Simulation summary

Calculations on PtAl2 (Fm-3m, no. 225) (CaF2-type, tensile loading along [111] at a fixed hydrostatic tensile stress of 2 GPa, remaining stresses relaxed, σ and ε referenced to the hydrostatic state) with r2SCAN yield a dilatation at 1% applied strain in tension of 0.3 %, a dilatation at 2.5% applied strain in tension of 0.8 %, a dilatation at 5% applied strain in tension of 1.5 %, a dilatation at 7.5% applied strain in tension of 2.3 %, a dilatation at 10% applied strain in tension of 2.9 % and a dilatation at 12.5% applied strain in tension of 3.2 %. Calculations on ordered Y-for-W substitution (1 per 16 W sites) in W (Im-3m, no. 229) (neutral W15Y supercell, space group Pm-3m, uniaxial tension along [100], transverse stresses relaxed) with r2SCAN yield a deformation energy ΔE at 1% strain in tension of 1.9 meV atom⁻¹, a deformation energy ΔE at 2.5% strain in tension of 11.5 meV atom⁻¹, a deformation energy ΔE at 5% strain in tension of 43.4 meV atom⁻¹, a deformation energy ΔE at 7.5% strain in tension of 90.9 meV atom⁻¹, a deformation energy ΔE at 10% strain in tension of 148.3 meV atom⁻¹ and a deformation energy ΔE at 12.5% strain in tension of 211.9 meV atom⁻¹. Calculations on the band of the Si-Cl stretch of Cl bonded to Si (mixed with the Ru-Si stretch of Si bonded to three Cl and Ru; one mode per cell) at the reacting site after the step SiCl4 → SiCl3* + Cl* on bare (0001)-oriented Ru (A_cell = 1.0 nm²) with rev-vdW-DF2 (remark: not checked against measurements; the product may have lower forms) yield an infrared band strength per cell for out-of-plane polarisation of 66 km/mol. Calculations on a w-Al0.86Sc0.14N(0001) capacitor (Al(111) electrodes, shorted, V = 0) (single-domain film of 8 cation layers, minority cations ordered in zigzag chains, sharp interfaces, fcc Al electrodes strained to the film lattice) with r2SCAN+rVV10 (remark: not checked against measurements; an electrode reconstructed) yield an Ez in the film (+z along the out-of-plane polarization) of 1.5 MV/cm. Calculations on the etch step (*N)(*O)2Si(NH2) + HF(g) → (*N)(*O)2SiF + NH3(g) (HF replacing NH2) on amorphous Si2N2O with 1.7 × 10¹⁴ NH2/cm², 3.4 × 10¹⁴ OH/cm² and 3.4 × 10¹⁴ NH/cm² (fourfold-coordinated Si, initially 1.63/1.64 Å from its O neighbors and 1.71/1.72 Å from its N neighbors, 1.71 Å bond dissociates, 1.18 nm² simulation cell) with r2SCAN+rVV10 (remark: one patch of a glass that a learned potential made; one site of one small amorphous model; the surface is metastable, as it has a lower form) yield a ZPE(TS) − ZPE(adsorbed reactant) of 0.05 eV, a ZPE correction to the transition-state energy relative to the separated reactants of 0.14 eV and a zero-point energy correction to the adsorption energy prior to reaction of 0.09 eV. With transition-state theory on rev-vdW-DF2 with r2SCAN+rVV10's prefactor, we obtain for a single Cu adatom on monolayer h-BN under 3% of biaxial tension (remark: the same calculation in r2SCAN+rVV10 missed its lab check on barriers; only a scale, as the barrier is under 3 kT) a single-path hopping rate in the most favorable direction at 100 °C of 8.9e+10 s⁻¹, a single-path hopping rate in the most favorable direction at 250 °C of 2e+11 s⁻¹ and a single-path hopping rate in the most favorable direction at 400 °C of 3.2e+11 s⁻¹. With HSE06, we obtain for substitutional Mg (Mg_C) in cubic diamond (C) (M_tot = 3 μ_B at q = +1, M_tot = 2 μ_B at q = 0) (remark: such barriers missed their lab check, and real ones can be far lower) a hole capture barrier from Marcus theory (initial charge state 0) of 2.31 eV. With rev-vdW-DF2//r2SCAN+rVV10, we obtain for the reaction 1/2 O2(g) → O(surface) on initially bare InP(110), after adsorbing 2.0 O per nm² (1.47 nm² cell) (remark: r2SCAN+rVV10 missed its lab check on metals; a rebuilt layer, which a real surface needn't reach) an avg. reaction energy, zero to current coverage of -2.79 eV and an interval-averaged reaction energy (coverage from 0.7/nm² to the current coverage) of -3.29 eV. Calculations on Ru(CH2CHCHCH2)(CO)2 + CH3OH → RuH(CH2CHCHCH2)(CH3O)(CO)2 (gas phase, oxidative addition) with ωB97X-D3(BJ) (remark: a species has a lower, rearranged form) yield a partial charge on the product's ruthenium atom (Hirshfeld scheme) of 0.33 e. With r2SCAN+rVV10, we obtain for a free-standing (0001) film of 4 cation layers cut from hexagonal (P-3m1) La2O3 (indexed on a 3.9 × 3.9 × 6.1 Å cell, 2×2 cell, with 1 × (O replaced by 2 Cl) on each face per 53 Å² cell) (remark: not checked against measurements; the film left that phase as it relaxed, and what it became depends on the search) a mean d(M–Cl_3c) at the surface of 2.99 Å, an average net atomic charge (Bader) of surface chlorine with 3 cation neighbors of -0.76 e, a mean d(M–O_3c) at the surface of 2.28 Å, an average net atomic charge (Bader) of surface oxygen with 3 cation neighbors of -1.32 e, a mean d(M–O_4c) at the surface of 2.46 Å and an average net atomic charge (Bader) of surface oxygen with 4 cation neighbors of -1.37 e. With DD-r2SCAN + one-dimensional multiphonon theory with HSE06 coupling, we obtain for the P-vacancy pair (P_C–V_C) in 4H-SiC (P63mc, no. 186) (kk configuration on C sites, total magnetic moment 0 μ_B for q = +3 and 1 μ_B for q = +2) (remark: the pair isn't bound at some charges; the repulsion is overstated; such values missed their lab check badly, and real capture can be far faster) a hole capture cross section by direct multiphonon emission at room temperature for the defect in charge state +2 of 5.8e-20 cm². Calculations on a Ga atom (neighbours O at 1.87, 1.87, 1.89, 2.00 and 2.26 Å; nearest metal Ga at 3.09 Å; 4.48 Å from the defect) at an O vacancy with one H 2.3 Å away (charge 0; as H on metal; the missing O was bonded to 1 In and 2 Ga; the metals nearest to the vacant site are Ga at 1.7 Å, Ga at 2.0 Å, In at 2.2 Å, Zn at 3.1 Å and Ga at 3.2 Å) in non-crystalline In–Ga–Zn oxide with [In]:[Ga]:[Zn] = 1:4:1 with HSE06 on r2SCAN geometries (remark: a learned potential made the glass; this form is never the stable one in HSE06) yield a s-projected atomic spin population (PAW sphere) of 0.004 electrons, an α minus β p-electron population in the atom's PAW sphere of 0.003 electrons and a d-orbital spin population in the atom's PAW sphere of 0.001 electrons. With harmonic transition-state theory on r2SCAN+rVV10//rev-vdW-DF2, we obtain for the reaction CH2CO* → CH2* + CO* on Rh(100) (remark: the same calculation in rev-vdW-DF2 missed its lab check on barriers) a 200 °C forward rate constant, log10(k/s⁻¹) of 6.3, a 300 °C forward rate constant, log10(k/s⁻¹) of 7.7, a 400 °C forward rate constant, log10(k/s⁻¹) of 8.7, a log10 of the reverse rate constant in s⁻¹ at 300 °C, per site at unit coverages of 1.0 and a log10 of the reactive sticking coefficient at 300 °C of 0.0. With PBEsol, we obtain for the band of the antisymmetric Si-N stretch of NH bonded to two Si (mixed with the bend of NH bonded to two Si; Si-F stretch of F bonded to Si; 9 modes per cell) on β-Si3N4(0001) with 6.0 F and 6.0 NH per nm² (A_cell = 1.5 nm²) a mean internuclear distance r of the bonds taking part in the stretch of 1.701 Å. With optB88-vdW//rev-vdW-DF2, we obtain for the reaction MoO2Cl2* → MoO2Cl* + Cl* on Mo(110) precovered with 3.6 C2H5 per nm² (1.12 nm² cell) (remark: the same calculation in rev-vdW-DF2 missed its lab check on clean surfaces' barriers; the layer rearranges into a higher form than its reference, and a lower one may exist; it may split as it lands; no saddle, and the path may rise further) an Ea along the proposed path (from the adsorbed reactant) of 0.28 eV. With PBEsol, we obtain for HfO2:Sr (Pca2₁, 6.25% cation-site substitution, 3.12% of O sites vacant for charge balance) (coherent with the (111) plane of the polar phase at -2% biaxial strain, in its own most stable orientation, one SQS supercell (Hf30Sr2O62)) (remark: not checked against measurements) an energy difference from the polar Pca2_1 film, E − E_film(Pca2_1) of 0.0 meV per formula unit.